{"compound": "amorphous InGaZnO4 generated with a cooling rate of 3 K/ps", "system": "O atom (bonded to 1 In, 1 Ga and 1 Zn; 1.47 Å from the defect) at interstitial H (charge -1; as a hydroxyl; nearest metals In at 2.3 Å, Ga at 2.5 Å, In at 2.5 Å, Ga at 2.8 Å and Zn at 3.0 Å)", "method": "DFT-r2SCAN", "remark": "such values missed their lab check; a learned potential made the glass; metals trap two of the electrons, and in HSE06 such forms are almost never as stable as charge +1", "¹⁷O quadrupolar coupling constant C_Q [MHz]": 2.82, "quadrupolar asymmetry parameter ηQ": 0.70}
{"compound": "a-InGaZnO (In:Ga:Zn = 5:1:6)", "system": "O atom (bonded to 3 In at 2.09 to 2.10 Å), defect-free, quenched sample 3", "method": "DFT-r2SCAN", "remark": "such values missed their lab check; a learned potential made the glass", "¹⁷O quadrupolar coupling constant C_Q [MHz]": 4.65, "quadrupolar asymmetry parameter ηQ": 0.51}
{"compound": "amorphous In-Ga-Zn oxide (In:Ga:Zn = 2:3:1)", "system": "O atom (of a hydroxyl; neighbours Zn at 2.02 Å (which has 5 O), In at 2.29 Å (5 O), In at 2.34 Å (4 O); H at 0.985 Å; 0.99 Å from the defect) at interstitial H (charge -1; as a hydroxyl; nearest metals Zn at 2.4 Å, In at 2.5 Å, In at 2.5 Å, In at 2.6 Å and In at 2.9 Å)", "method": "DFT-r2SCAN", "remark": "such values missed their lab check; a learned potential made the glass; metals trap two of the electrons, and in HSE06 such forms are almost never as stable as charge +1; includes a lasting rearrangement of the glass", "¹⁷O quadrupolar coupling constant C_Q [MHz]": -4.89, "quadrupolar asymmetry parameter ηQ": 0.53}
{"compound": "a-InGaZnO (In:Ga:Zn = 2:1:1)", "system": "O atom (bonded to 2 In, 1 Ga and 1 Zn at 1.88 to 2.17 Å), defect-free, quenched sample 1", "method": "LAK on r²SCAN geometries", "remark": "such values missed their lab check; a learned potential made the glass", "¹⁷O quadrupolar coupling constant C_Q [MHz]": -3.38}
{"compound": "a-InGaZnO (In:Ga:Zn = 5:1:3)", "system": "O atom (bonded to 3 In at 2.02 to 2.10 Å), defect-free, quenched sample 2", "method": "DFT-r2SCAN", "remark": "such values missed their lab check; a learned potential made the glass", "¹⁷O quadrupolar coupling constant C_Q [MHz]": 5.13, "quadrupolar asymmetry parameter ηQ": 0.53}
{"compound": "a-InGaZnO (In:Ga:Zn = 3:1:2)", "system": "O atom (bonded to 2 In, 1 Ga and 1 Zn; 3.05 Å from the defect) at an O vacancy (charge 0; the missing O was bonded to 1 In, 1 Ga and 2 Zn; nearest metals Ga at 1.7 Å, Zn at 1.8 Å, Zn at 1.9 Å, In at 2.6 Å and Ga at 3.3 Å)", "method": "LAK on r²SCAN geometries", "remark": "such values missed their lab check; a learned potential made the glass", "¹⁷O quadrupolar coupling constant C_Q [MHz]": 3.32}
{"compound": "a-InGaZnO (In:Ga:Zn = 1:3:2)", "system": "O atom (bonded to 1 In, 1 Ga and 1 Zn at 1.77 to 2.13 Å), defect-free, quenched sample 5", "method": "HSE06 on r²SCAN geometries", "remark": "such values missed their lab check; a learned potential made the glass", "¹⁷O quadrupolar coupling constant C_Q [MHz]": 4.47}
{"compound": "amorphous Ga2O3", "system": "O atom (bonded to 2 Ga; to 3 Ga without the defect; 1.92 Å from the defect) at interstitial H (charge +1; as a hydroxyl; nearest metals Ga at 2.4 Å, Ga at 2.5 Å, Ga at 2.7 Å, Ga at 3.1 Å and Ga at 3.3 Å)", "method": "DFT-r2SCAN", "remark": "such values missed their lab check; a learned potential made the glass; includes a lasting rearrangement of the glass", "¹⁷O quadrupolar coupling constant C_Q [MHz]": 5.51, "quadrupolar asymmetry parameter ηQ": 0.55}
{"compound": "amorphous In-Ga-Zn oxide (In:Ga:Zn = 10:1:1)", "system": "O atom (bonded to 2 In and 1 Zn; 3.82 Å from the defect) at an O vacancy holding one H (charge +1; as H on metal; the missing O was bonded to 4 In; nearest metals In at 2.0 Å, In at 2.3 Å, In at 2.6 Å, In at 2.7 Å and Ga at 3.4 Å)", "method": "HSE06 on r²SCAN geometries", "remark": "such values missed their lab check; a learned potential made the glass", "¹⁷O quadrupolar coupling constant C_Q [MHz]": 4.35}
{"compound": "amorphous In-Ga-Zn oxide (In:Ga:Zn = 4:2:3)", "system": "O atom (bonded to 2 In and 2 Ga at 1.88 to 2.44 Å), defect-free, quenched sample 5", "method": "DFT-r2SCAN", "remark": "such values missed their lab check; a learned potential made the glass", "¹⁷O quadrupolar coupling constant C_Q [MHz]": 4.67, "quadrupolar asymmetry parameter ηQ": 0.57}
{"compound": "amorphous In-Ga-Zn oxide (In:Ga:Zn = 1:1:4)", "system": "O atom (bonded to 1 In and 3 Zn at 1.97 to 2.20 Å), defect-free, quenched sample 1", "method": "LAK on r²SCAN geometries", "remark": "such values missed their lab check; a learned potential made the glass", "¹⁷O quadrupolar coupling constant C_Q [MHz]": 3.12}
{"compound": "amorphous Ga-Zn oxide (Ga:Zn = 1:5)", "system": "O atom (bonded to 2 Ga and 2 Zn at 1.86 to 2.06 Å), defect-free, quenched sample 2", "method": "r²SCAN with semicore states", "remark": "such values missed their lab check; a learned potential made the glass", "¹⁷O quadrupolar coupling constant C_Q [MHz]": -2.08}
{"compound": "amorphous indium-zinc oxide (2:1 In:Zn)", "system": "O atom (bonded to 4 In at 2.05 to 2.44 Å), defect-free, quenched sample 2", "method": "DFT-r2SCAN", "remark": "such values missed their lab check; a learned potential made the glass", "¹⁷O quadrupolar coupling constant C_Q [MHz]": 1.45, "quadrupolar asymmetry parameter ηQ": 0.28}
{"compound": "a-InGaZnO (In:Ga:Zn = 2:2:1)", "system": "O atom (bonded to 1 In and 2 Ga at 1.85 to 2.18 Å), defect-free, quenched sample 3", "method": "LAK on r²SCAN geometries", "remark": "such values missed their lab check; a learned potential made the glass", "¹⁷O quadrupolar coupling constant C_Q [MHz]": 4.02}
{"compound": "amorphous gallium-zinc oxide (2:1 Ga:Zn)", "system": "O atom (bonded to 1 Ga and 2 Zn at 1.79 to 1.89 Å), defect-free, quenched sample 1", "method": "DFT-r2SCAN", "remark": "such values missed their lab check; a learned potential made the glass", "¹⁷O quadrupolar coupling constant C_Q [MHz]": 5.00, "quadrupolar asymmetry parameter ηQ": 0.68}
{"compound": "a-InGaZnO (In:Ga:Zn = 4:1:1)", "system": "O atom (bonded to 1 In, 1 Ga and 2 Zn at 1.85 to 2.32 Å), defect-free, quenched sample 3", "method": "LAK on r²SCAN geometries", "remark": "such values missed their lab check; a learned potential made the glass", "¹⁷O quadrupolar coupling constant C_Q [MHz]": -3.06}
{"compound": "a-InGaZnO (In:Ga:Zn = 1:1:2)", "system": "O atom (bonded to 3 In and 1 Ga; 3.52 Å from the defect) at an O vacancy (charge +2; the missing O was bonded to 3 In and 1 Zn; nearest metals In at 2.1 Å, In at 2.2 Å, Zn at 2.4 Å, In at 2.8 Å and Zn at 3.5 Å)", "method": "DFT-r2SCAN", "remark": "such values missed their lab check; a learned potential made the glass; includes a lasting rearrangement of the glass", "¹⁷O quadrupolar coupling constant C_Q [MHz]": 1.70, "quadrupolar asymmetry parameter ηQ": 0.12}
{"compound": "amorphous In-Zn oxide (In:Zn = 5:1)", "system": "O atom (of a hydroxyl; neighbours In at 2.19 Å (which has 5 O), In at 2.24 Å (6 O), In at 2.32 Å (3 O); H at 1.008 Å; 1.01 Å from the defect) at interstitial H (charge -1; as a hydroxyl; nearest metals In at 2.4 Å, In at 2.6 Å, In at 2.6 Å, In at 2.9 Å and In at 3.0 Å)", "method": "HSE06 on r²SCAN geometries", "remark": "such values missed their lab check; a learned potential made the glass; it may ionize in a larger cell; metals trap two of the electrons, and in HSE06 such forms are almost never as stable as charge +1; includes a lasting rearrangement of the glass", "¹⁷O quadrupolar coupling constant C_Q [MHz]": 4.78, "quadrupolar asymmetry parameter ηQ": 0.67}
{"compound": "amorphous indium-gallium oxide (1:1 In:Ga)", "system": "O atom (bonded to 2 In and 1 Ga; 2.88 Å from the defect) at interstitial H (charge -1; as H on metal; nearest metals In at 1.8 Å, Ga at 2.7 Å, In at 2.8 Å, Ga at 2.9 Å and Ga at 3.1 Å)", "method": "HSE06 on r²SCAN geometries", "remark": "such values missed their lab check; a learned potential made the glass; usually not the lowest form at this charge", "¹⁷O quadrupolar coupling constant C_Q [MHz]": 6.03}
{"compound": "amorphous indium-zinc oxide (1:5 In:Zn)", "system": "O atom (bonded to 1 In and 3 Zn at 1.92 to 2.25 Å) (the lower in coupling of 2 such), defect-free, quenched sample 1", "method": "LAK on r²SCAN geometries", "remark": "such values missed their lab check; a learned potential made the glass", "¹⁷O quadrupolar coupling constant C_Q [MHz]": -2.44}
{"compound": "amorphous gallium-zinc oxide (1:1 Ga:Zn)", "system": "O atom (bonded to 3 Ga; 3.19 Å from the defect) at an O vacancy holding two H (charge +2; as one H on metal and a hydroxyl; the missing O was bonded to 2 Ga and 2 Zn; nearest metals Ga at 1.8 Å, Zn at 2.6 Å, Zn at 2.9 Å, Ga at 3.0 Å and Zn at 3.1 Å)", "method": "DFT-r2SCAN", "remark": "such values missed their lab check; a learned potential made the glass", "¹⁷O quadrupolar coupling constant C_Q [MHz]": 5.83, "quadrupolar asymmetry parameter ηQ": 0.07}
{"compound": "amorphous In-Ga oxide (In:Ga = 3:1)", "system": "O atom (bonded to 4 In at 2.09 to 2.25 Å), defect-free, quenched sample 2", "method": "r²SCAN with semicore states", "remark": "such values missed their lab check; a learned potential made the glass", "¹⁷O quadrupolar coupling constant C_Q [MHz]": -2.59}
{"compound": "a-InGaZnO (In:Ga:Zn = 3:2:1)", "system": "O atom (bonded to 2 Ga; 2.93 Å from the defect) at an O vacancy holding one H (charge -1; as H on metal; the missing O was bonded to 2 In, 1 Ga and 1 Zn; nearest metals Ga at 2.1 Å, In at 2.1 Å, Zn at 2.4 Å, In at 2.5 Å and In at 3.6 Å)", "method": "LAK on r²SCAN geometries", "remark": "such values missed their lab check; a learned potential made the glass; metals trap two of the electrons, and in HSE06 such forms are almost never as stable as charge +1; includes a lasting rearrangement of the glass", "¹⁷O quadrupolar coupling constant C_Q [MHz]": 4.26}
{"compound": "amorphous indium-zinc oxide (1:2 In:Zn)", "system": "O atom (bonded to 2 In and 2 Zn; 3.73 Å from the defect) at an O vacancy (charge 0; the missing O was bonded to 2 In and 2 Zn; nearest metals In at 2.0 Å, Zn at 2.0 Å, Zn at 2.1 Å, In at 2.4 Å and Zn at 3.4 Å)", "method": "DFT-r2SCAN", "remark": "such values missed their lab check; a learned potential made the glass; it may ionize in a larger cell", "¹⁷O quadrupolar coupling constant C_Q [MHz]": -3.55, "quadrupolar asymmetry parameter ηQ": 0.46}
{"compound": "a-InGaZnO (In:Ga:Zn = 2:1:2)", "system": "O atom (bonded to 2 In and 2 Zn at 1.90 to 2.29 Å), defect-free, quenched sample 1", "method": "LAK on r²SCAN geometries", "remark": "such values missed their lab check; a learned potential made the glass", "¹⁷O quadrupolar coupling constant C_Q [MHz]": 1.93}